Computed values

## MgZnO2 in Pmc21, -1% uniaxial strain along [100]
PBEsol results
a: 3.237 Å
length of lattice vector b: 5.632 Å
c-axis length: 5.175 Å
calculated density: 4.283 g/cm^3
mean nearest-neighbor separation: 1.965 Å
d_min(O–first shell): 1.960 Å